Calculated properties

PBEsol run on Al₂CuNi₂ (space group I4/mmm, No. 139) finished: lowest optical phonon at the zone centre (negative if imaginary) = 145.0 cm⁻¹
LDA run on In2PAs (space group P-4m2), +2.25% biaxial strain in the (001) plane, other dimensions held finished: lowest optical phonon at the zone centre (negative if imaginary) = 60.87 cm⁻¹